Calculated properties

formula; space group; system; functional; remark; result
tetragonal Co2Ge2V; #139; -; PBEsol+DMFT; -; "largest screened d-shell local moment in the paramagnetic phase 2.375 μ_B; largest unscreened (instantaneous) d-shell local moment 2.867 μ_B"
trigonal Br6Li2Re; #162; 2D slab, 1 layer thick; r2SCAN+rVV10; not the ground state; "avg. NN distance rNN 2.562 Å; thickness t measured between outermost atomic centres 2.942 Å; cell parameter a 6.557 Å"
trigonal GePdSc; #157; substitutional Si on the Ge site (SiGe) (next to 6 Pd and 3 Sc), 1 out of 9; r2SCAN meta-GGA; -; density of states within about 0.4 eV of the Fermi energy 0.504 states/eV per atom
DyAl3; Pm-3m; (111) surface, 9.7 Å film; GGA-PBEsol; -; net magnetization 1.21 μ_B/atom
Cu2CdGeS4; I-42m; B substituting for Ge, 1 in 4; DFT-LDA; doubtful: it includes the strain energy of another functional's geometry; substitution energy E_sub 0.16 eV
rhombohedral Ta6Zn7; #166; (10-11) face, 12.8 Å thick film; GGA-PBEsol; -; density of states within about 0.2 eV of the Fermi energy 0.744 states/eV per atom
MoRu6; -; (001)-cut slab, slab thickness ca. 12 Å, Miller indices {210} in the underlying cubic lattice, Ni substitution at the outermost Ru positions; DFT-LDA; -; calculated band-gap energy 0.00 eV
4H-germanium; -; (10-11) face, 7.6 Å slab, dangling bonds saturated with H; GGA-PBEsol; -; γ (relative to bulk and molecular H2) 0.416 J/m²